{"formula": "bare Ni(111)", "case": "surface Ni atom (bonded to H and 9 Ni; level with the adsorbate-free surface's top heavy atom; one of 2 alike) beside reacted EtSH (split into C2H5S (on Ni) and H (on Ni)), coverage 1.20 per nm²", "xc": "PBEsol ΔSCF on r2SCAN+rVV10 geometries", "remark": "its lab check passed, but had no case like this; its calibration, in a metal, may not carry over; other products may be lower; about the mean of a spin-split line", "core-level Ni 2p3/2 binding energy (from the Fermi level, calibrated to one measured line) [eV]": 851.90}
{"formula": "clean NiSi(010) (Pnma setting, b the shortest axis)", "case": "surface Ni atom (bonded to H and 5 Si, and to Si of the adsorbate; 0.2 Å above the adsorbate-free surface's top heavy atom) beside intact adsorbed SiH3(NEt2), surface coverage 0.89 nm⁻²", "xc": "r2SCAN ΔSCF on r2SCAN+rVV10 geometries", "remark": "its lab check passed, but had no case like this; the thin slab distorts; the surface is metastable, as it has a lower form; its calibration, in a metal, may not carry over", "core-level Ni 2p3/2 binding energy (from the Fermi level, calibrated to one measured line) [eV]": 853.29}